Computed values

| compound | space group | method | calculated min. direct gap [eV] | calculated electronic band gap Eg with SOC included [eV] |
|---|---|---|---|---|
| RhNbO4 | P2/c | HSE06 | 2.16 | 1.96 |